At the DFT-r2SCAN level, the neutral zinc vacancy (VZn) in KLiO2Zn (space group C2/m, monoclinic) shows a change in total supercell magnetisation on introducing a vacancy of 1.95 μ_B.

At the DFT-r2SCAN level, the neutral selenium vacancy (VSe) in chalcopyrite BCuSe2 shows a change in total supercell magnetisation on introducing a vacancy of 0.00 μ_B.